Computed values

Within transition-state theory on HSE06-D3(BJ)//r²SCAN+rVV10, the reaction Ru(cymene)(chd) → Ru(cymene)* + chd (Ru(cymene)(chd) = (1,3-cyclohexadiene)(p-cymene)ruthenium) on a-Al$_{2}$O$_{3}$ with a surface OH coverage of 7.2 per nm² (A = 1.11 nm², P = 10 Pa) (remark: r2SCAN+rVV10 missed its lab check on sticking probabilities; a lower path may exist; crowded by its periodic images; includes a surface proton's move; one patch of a glass that a learned potential made; other bonds change too; the adsorbed product is no minimum; the products lie above the transition state; the saddle may be that of another motion; the slab has a lower form; with estimated vibrations) is found to have a log10 of the net rate per site in s⁻¹ at 150 °C, ignoring competing reactions of -28.5, a log10 of the net rate per site in s⁻¹ at 250 °C, ignoring competing reactions of -22.2, a log10 of the net rate per site in s⁻¹ at 350 °C, ignoring competing reactions of -18.6 and a log10 of the net rate per site in s⁻¹ at 450 °C, ignoring competing reactions of -16.1. Within transition-state theory on HSE06-D3(BJ)//r²SCAN+rVV10, the reaction Si-H* + MoCl5 → Si-MoCl4* + HCl on α-cristobalite SiO2(101) with 4.9 Si-H per nm² (1.63 nm² cell, gas at 10 Pa) (remark: r2SCAN+rVV10 missed its lab check on sticking probabilities; with estimated vibrations) is found to have a log10 of the net rate per site in s⁻¹ at 150 °C, ignoring competing reactions of -8.1, a log10 of the net rate per site in s⁻¹ at 250 °C, ignoring competing reactions of -6.8, a log10 of the net rate per site in s⁻¹ at 350 °C, ignoring competing reactions of -5.8 and a log10 of the net rate per site in s⁻¹ at 450 °C, ignoring competing reactions of -5.1. Within transition-state theory on r²SCAN+rVV10, the reaction N-H* + RuCp2 → N-Ru(C5H5)* + CpH (RuCp2 = bis(cyclopentadienyl)ruthenium) on amorphous Si3N4 with 4.3 NH2 and 4.3 NH per nm² (1.16 nm² cell, gas at 10 Pa) (remark: this method missed its lab check on sticking probabilities; its edge-sharing tetrahedra may be unusually reactive; one patch of a glass that a learned potential made; the slab has a lower form) is found to have a log10 of the net rate per site in s⁻¹ at 150 °C, ignoring competing reactions of -21.0, a log10 of the net rate per site in s⁻¹ at 250 °C, ignoring competing reactions of -17.1, a log10 of the net rate per site in s⁻¹ at 350 °C, ignoring competing reactions of -14.4 and a log10 of the net rate per site in s⁻¹ at 450 °C, ignoring competing reactions of -12.5. Within transition-state theory on rev-vdW-DF2//r²SCAN+rVV10, the reaction Ru(tmm)(CO)3 → C7H5O3Ru* + H* (by C-H scission; Ru(tmm)(CO)3 = tricarbonyl(trimethylenemethane)ruthenium) at a full inhibitor layer of butylamine (bound by BuNH2 → C4H10N* + ½ H2; 2.5 per nm²) on bare ruthenium(0001) (A = 1.57 nm², P = 10 Pa) (remark: not checked against measurements; assumes that the H is carried off; the inhibitors move aside, over an unknown barrier; with estimated vibrations) is found to have a log10 of the net rate per site in s⁻¹ at 150 °C, ignoring competing reactions of -0.4, a log10 of the net rate per site in s⁻¹ at 250 °C, ignoring competing reactions of -0.6 and a log10 of the net rate per site in s⁻¹ at 350 °C, ignoring competing reactions of -0.6. Within transition-state theory on rev-vdW-DF2//r²SCAN+rVV10, the reaction MoCl4* + H2 → MoHCl3* + HCl on TiN(111), with a full layer of O in the places of the next N, and H on one O in three, carrying the product of O-H* + MoCl5 → O-MoCl4* + HCl (A = 0.93 nm², P = 10 Pa) (remark: not checked against measurements; a higher saddle may lie on the way; an unconfirmed saddle; from a constrained structure, not a true saddle; the precursor's own reaction is doubtful) is found to have a log10 of the net rate per site in s⁻¹ at 150 °C, ignoring competing reactions of -9.0, a log10 of the net rate per site in s⁻¹ at 250 °C, ignoring competing reactions of -6.7, a log10 of the net rate per site in s⁻¹ at 350 °C, ignoring competing reactions of -5.1 and a log10 of the net rate per site in s⁻¹ at 450 °C, ignoring competing reactions of -4.0. The reaction Hf(NEtMe)4 → C12H31HfN4* + H* (by C-H scission; Hf(NEtMe)4 = tetrakis(ethylmethylamido)hafnium) at a full inhibitor layer of butylphosphonic acid (bound by BuPO3H2 → PC4H10O3* + ½ H2; 5.4 per nm²) on bare copper(111) (A = 1.48 nm², P = 10 Pa) was studied in transition-state theory on optB88-vdW//r²SCAN+rVV10 (remark: not checked against measurements; a surface atom is drawn up, over an unknown barrier; from a constrained structure, not a true saddle; the final products' energy is unknown; with estimated vibrations), where its log10 of the net rate per site in s⁻¹ at 150 °C, ignoring competing reactions equals -36.7, its log10 of the net rate per site in s⁻¹ at 250 °C, ignoring competing reactions equals -30.5 and its log10 of the net rate per site in s⁻¹ at 350 °C, ignoring competing reactions equals -26.3. Within transition-state theory on r²SCAN+rVV10, the reaction O-H* + CoCp(CO)2 → O-Co(CO)2* + CpH (CoCp(CO)2 = dicarbonyl(cyclopentadienyl)cobalt) on Cu2O(100) with 5.6 bridging OH per nm² (a model of copper's native oxide) (1.43 nm² cell, gas at 10 Pa) (remark: this method missed its lab check on sticking probabilities; a structure isn't fully relaxed; its electronic state is in doubt; with estimated vibrations) is found to have a log10 of the net rate per site in s⁻¹ at 150 °C, ignoring competing reactions of -10.2, a log10 of the net rate per site in s⁻¹ at 250 °C, ignoring competing reactions of -8.3, a log10 of the net rate per site in s⁻¹ at 350 °C, ignoring competing reactions of -7.1 and a log10 of the net rate per site in s⁻¹ at 450 °C, ignoring competing reactions of -6.3. The reaction Ru(EtCp)(dmpd) → Ru(EtCp)* + dmpd* (Ru(EtCp)(dmpd) = (2,4-dimethylpentadienyl)(ethylcyclopentadienyl)ruthenium) on amorphous Ta2O5 with 4.7 OH per nm² (1.27 nm² cell, gas at 10 Pa) was studied in transition-state theory on optB88-vdW//r²SCAN+rVV10 (remark: r2SCAN+rVV10 missed its lab check on sticking probabilities; a lower path may exist; one patch of a glass that a learned potential made; the product can fall back, so it assumes a further step that takes 1 s; the slab has a lower form; with estimated vibrations), where its log10 of the net rate per site in s⁻¹ at 150 °C, ignoring competing reactions equals -30.6, its log10 of the net rate per site in s⁻¹ at 250 °C, ignoring competing reactions equals -25.1, its log10 of the net rate per site in s⁻¹ at 350 °C, ignoring competing reactions equals -23.2 and its log10 of the net rate per site in s⁻¹ at 450 °C, ignoring competing reactions equals -21.9. The reaction O-H* + HfCp2Cl2 → O-Hf(C5H5)Cl2* + CpH (HfCp2Cl2 = dichlorobis(cyclopentadienyl)hafnium) at a full inhibitor layer of butanethiol (bound by BuSH + OH* → C4H9S* + H2O; 3.3 per nm²), less one molecule per cell, on a-HfO$_{2}$ with a surface OH coverage of 6.7 per nm² (A = 1.19 nm², P = 10 Pa) was studied in transition-state theory on r²SCAN+rVV10 (remark: not checked against measurements; from a constrained structure, not a true saddle; one patch of a glass that a learned potential made; with estimated vibrations), where its log10 of the net rate per site in s⁻¹ at 150 °C, ignoring competing reactions equals -7.2, its log10 of the net rate per site in s⁻¹ at 250 °C, ignoring competing reactions equals -6.3 and its log10 of the net rate per site in s⁻¹ at 350 °C, ignoring competing reactions equals -5.6. The reaction HfCp(NMe2)3 → C11H22HfN3* + H* (by C-H scission; HfCp(NMe2)3 = (cyclopentadienyl)tris(dimethylamido)hafnium) at a full inhibitor layer of butanethiol (bound by BuSH → C4H9* + S* + ½ H2; 2.7 per nm²) on bare tungsten(110) (A = 1.48 nm², P = 10 Pa) was studied in transition-state theory on r²SCAN+rVV10 (remark: not checked against measurements; an unconfirmed saddle; assumes that the H is carried off; the inhibitors move aside, over an unknown barrier; with estimated vibrations), where its log10 of the net rate per site in s⁻¹ at 150 °C, ignoring competing reactions equals -13.4, its log10 of the net rate per site in s⁻¹ at 250 °C, ignoring competing reactions equals -12.2 and its log10 of the net rate per site in s⁻¹ at 350 °C, ignoring competing reactions equals -11.4. The reaction [C4H9O3P]H* + MoO2Cl2 → [C4H9O3P]MoOCl2(OH)* at a full inhibitor layer of butylphosphonic acid (bound by BuPO3H2 → PC4H10O3* + ½ H2; 5.9 per nm²) on bare molybdenum(110) (A = 1.54 nm², P = 10 Pa) was studied in transition-state theory on r²SCAN+rVV10 (remark: not checked against measurements; a higher saddle may lie on the way; the adsorbed precursor is ionized, so this holds only at about one per cell; with estimated vibrations), where its log10 of the net rate per site in s⁻¹ at 250 °C, ignoring competing reactions equals -19.6, its log10 of the net rate per site in s⁻¹ at 400 °C, ignoring competing reactions equals -15.5 and its log10 of the net rate per site in s⁻¹ at 550 °C, ignoring competing reactions equals -12.8. The reaction O-[C3H9Si]* + Ti(NMe2)4 → O-Ti(NMe2)3* + [C3H9Si]NMe2 (Ti(NMe2)4 = tetrakis(dimethylamido)titanium) at a full inhibitor layer of (dimethylamino)trimethylsilane (bound by SiMe3(NMe2) + H* → SiC3H9* + C2H7N; 3.4 per nm²), less one molecule per cell, on a-TiO$_{2}$ with a surface OH coverage of 4.1 per nm² (A = 1.46 nm², P = 10 Pa) was studied in transition-state theory on HSE06-D3(BJ)//r²SCAN+rVV10 (remark: not checked against measurements; one patch of a glass that a learned potential made; with estimated vibrations), where its log10 of the net rate per site in s⁻¹ at 150 °C, ignoring competing reactions equals -22.4, its log10 of the net rate per site in s⁻¹ at 250 °C, ignoring competing reactions equals -18.9 and its log10 of the net rate per site in s⁻¹ at 350 °C, ignoring competing reactions equals -16.6.